VO2F (vanadium dioxyfluoride) (Pc), spin-unpolarized | DFT (r2SCAN) | theoretical density 3.30 g/cm^3 | cohesive energy of the solid 5.44 eV per atom
KZn2F5 (Cmmm) | DFT (r2SCAN) | theoretical density 4.29 g/cm^3 | cohesive energy of the solid 3.73 eV per atom
antifluorite dicalcium silicide | DFT (r2SCAN) | theoretical density 1.96 g/cm^3 | decomposition energy (negative if stable) -43 meV atom⁻¹ | cohesive energy of the solid 3.49 eV per atom [measured: Ca2Si (PbCl2 type, Pnma): density 2.17 g/cm³]
W2Os5BeB2 (P4/mbm) | DFT (r2SCAN) | theoretical density 18.60 g/cm^3 | decomposition energy (negative if stable) 9 meV atom⁻¹ | cohesive energy of the solid 7.47 eV per atom | total DOS at the Fermi energy 0.43 per eV per atom